Calculated properties

Mg2ScO3 in Immm was studied in r2SCAN meta-GGA, where its calculated energy band gap equals 0.00 eV.
Ga1 P1 S1 Zn1 in R3m was studied in HSE06 hybrid DFT, where its calculated Eg^dir equals 2.90 eV.
Within r2SCAN meta-GGA, Ge1 Hf1 in Pnma is found to have a crystallographic density Dx of 11.46 g/cm³, an energy relative to the most stable decomposition products of 4 meV atom⁻¹ and a density of states at the Fermi level of 0.173 per eV per atom.
Ge4 Lu6 O17 in P2/c was studied in HSE06 hybrid DFT, where its calculated energy band gap equals 5.38 eV.
Within r2SCAN with independent particles and HSE06's gap, carlfriesite (CaTe3O8) (gap: HSE06, wavelength: 589, thickness: 500) is found to have a polarization-dependent absorption edge shift of 0.23 eV, an α at λ = 589 nm of 0.00 per μm, a theoretical maximum solar cell efficiency for a film 500 nm thick of 0.2 %, an IPA optical dielectric constant of 4.41 and an Abbe number (νd) of 22.4.
Within G0W0 from r2SCAN, Li2 Si1 Te4 Zn1 in I-42m is found to have a G₀W₀ onset energy for fast impact ionization by hot electrons of 6.54 eV, a calculated Eg (G0W0, as used in the ionization rates) of 2.34 eV, an onset energy of fast impact ionization for holes (G0W0) of 4.7 eV and an electron lifetime τ(Ec + 15 eV) from G_0W_0 of 0.60 fs.
Within r2SCAN meta-GGA, Cd3 Si5 Sr4 in P-6m2 is found to have an E_f of -0.39 eV atom⁻¹.
Within AMSET without the carriers' screening of phonons (r2SCAN's bands fitted to HSE06's, with spin-orbit coupling), Mg2 Te3 Zn1 in Cc is found to have a relative contribution of polar optical phonons to electron scattering in the pure crystal at 600 K of 96 %, a ratio of the maximum n-type power factor along the best axis to the worst-axis power factor at the same carrier concentration (AMSET, 600 K) of 1.1, an AMSET-calculated best-axis power factor (PF) at 600 K, maximized over electron concentration of 4.1 μW/(cm K²), an AMSET n-type conductivity at 600 K for n = 10¹⁹ cm⁻³ of 130 S/cm and an electron mobility at n = 10¹⁹ cm⁻³ and 600 K (AMSET) of 81 cm² V⁻¹ s⁻¹.
a (11-1)-oriented As3 Ca2 Ge2 P1 surface in C2 was studied in r2SCAN meta-GGA, where its specific surface energy equals 0.56 J m-2.
Ag1 Fe1 O7 V2 in P-1 was studied in r2SCAN meta-GGA (remark: without scattering by spins), where its aa component of the lattice thermal conductivity tensor at room temperature (BTE with r2SCAN force constants) equals 1.71 W m⁻¹ K⁻¹, its κ_lat,b (300 K, BTE, r2SCAN) equals 1.64 W m⁻¹ K⁻¹, its lattice thermal conductivity along the c axis at room temperature (BTE, r2SCAN) equals 1.63 W m⁻¹ K⁻¹, its isotropic average of the lattice thermal conductivity tensor at room temperature without isotopic disorder (phonon Boltzmann equation, r2SCAN meta-GGA) equals 1.68 W m⁻¹ K⁻¹ and its phonon thermal conductivity κph in the direction where it is highest, from the Boltzmann equation with r2SCAN at room temperature equals 1.75 W m⁻¹ K⁻¹.
Within r2SCAN+U, Ca1 Ni2 O10 P2 in C2/m is found to have a bulk modulus K of 76 GPa.
Gd1 Ge2 Mn1 O7 in Cmme was studied in r2SCAN+U, where its crystallographic density Dx equals 6.17 g/cm³ and its energy relative to the most stable decomposition products equals -1 meV atom⁻¹.